| Compound | System | Functional | Remark | Result |
|---|---|---|---|---|
| OH-terminated α-cristobalite SiO$_{2}$(101) with 4.9 OH nm⁻² as single silanols | reaction O-AlBr2* + H → O-AlBr* + HBr (ligand's removal by a hydrogen atom; following O-H* + AlBr3 → O-AlBr2* + HBr; the grafted Al is bonded to one O and one OH of the surface), 1.63 nm² supercell | rev-vdW-DF2//r2SCAN+rVV10 | not checked against measurements; no other adsorption site was searched | adsorption energy before reaction (negative if bound) -0.11 eV |
| Si(111), with one H on each top Si atom | etch step (*Si)GeCl3 + Cl(g) → *Si• + GeCl4(g) (Cl• breaking the last Ge-Si back bond, from the Ge side), 1.15 nm² cell | HSE06-D3(BJ)//r2SCAN+rVV10 with a ωB97M-V cluster correction | not checked against measurements; without the halogen atom's spin-orbit coupling | adsorption energy before reaction (negative if bound) -0.16 eV; reaction energy (from the separated reactants to the separated products) -0.68 eV |